Simulation summary

formula & symmetry & method & result \\
\hline
Ca2Cd2Sb3 & C2/m & r2SCAN+rVV10 & mean Bader basin volume V_Bader of Ca 15.3 Å³; mean Bader basin volume V_Bader of Cd 23.6 Å³; mean Bader basin volume V_Bader of Sb 40.5 Å³ \\
Ag4Br5Cl2 & P-1 & r2SCAN+rVV10 & mean Bader basin volume V_Bader of Ag 19.0 Å³; mean Bader basin volume V_Bader of Br 34.6 Å³; mean Bader basin volume V_Bader of Cl 22.6 Å³ \\
CaIn4O8Sr & R3m & r²SCAN & mean Bader basin volume V_Bader of Sr 18.3 Å³; mean Bader basin volume V_Bader of Ca 11.3 Å³; mean Bader basin volume V_Bader of In 13.3 Å³; mean Bader basin volume V_Bader of O 15.3 Å³ \\
C15H18ClNO4S & P2_1 & r2SCAN+rVV10 & mean Bader basin volume V_Bader of C 8.7 Å³; mean Bader basin volume V_Bader of H 6.6 Å³; mean Bader basin volume V_Bader of O 16.2 Å³; mean Bader basin volume V_Bader of N 10.0 Å³; mean Bader basin volume V_Bader of S 26.7 Å³; mean Bader basin volume V_Bader of Cl 31.9 Å³ \\
F6Fr2GdK & P-1 & r²SCAN & mean Bader basin volume V_Bader of Fr 40.6 Å³; mean Bader basin volume V_Bader of K 18.4 Å³; mean Bader basin volume V_Bader of Gd 14.3 Å³; mean Bader basin volume V_Bader of F 17.6 Å³ \\
C13H15N3O2S & P-1 & r2SCAN+rVV10 & mean Bader basin volume V_Bader of C 9.9 Å³; mean Bader basin volume V_Bader of H 6.3 Å³; mean Bader basin volume V_Bader of O 17.2 Å³; mean Bader basin volume V_Bader of N 15.8 Å³; mean Bader basin volume V_Bader of S 5.6 Å³ \\
Ca4Au3In & Pmmm & r²SCAN & mean Bader basin volume V_Bader of Ca 14.2 Å³; mean Bader basin volume V_Bader of Au 34.7 Å³; mean Bader basin volume V_Bader of In 35.9 Å³ \\
GaO5RhSr2 & Cmc2_1 & r²SCAN & mean Bader basin volume V_Bader of Sr 15.4 Å³; mean Bader basin volume V_Bader of Ga 8.1 Å³; mean Bader basin volume V_Bader of Rh 13.0 Å³; mean Bader basin volume V_Bader of O 12.7 Å³ \\
Br12OsY7 & R-3 & r2SCAN+rVV10 & mean Bader basin volume V_Bader of Y 16.2 Å³; mean Bader basin volume V_Bader of Os 39.1 Å³; mean Bader basin volume V_Bader of Br 38.2 Å³ \\
Fe3(SO4)4·14H2O & P-1 & r2SCAN+U+rVV10 & mean Bader basin volume V_Bader of Fe 8.2 Å³; mean Bader basin volume V_Bader of H 1.6 Å³; mean Bader basin volume V_Bader of S 3.5 Å³; mean Bader basin volume V_Bader of O 16.6 Å³ \\
Sc4GeCl6 & Pbam & r2SCAN+rVV10 & mean Bader basin volume V_Bader of Sc 11.1 Å³; mean Bader basin volume V_Bader of Ge 28.7 Å³; mean Bader basin volume V_Bader of Cl 29.9 Å³ \\
CoF6Sn & R-3 & r2SCAN+U & mean Bader basin volume V_Bader of Co 9.1 Å³; mean Bader basin volume V_Bader of Sn 9.2 Å³; mean Bader basin volume V_Bader of F 14.8 Å³ \\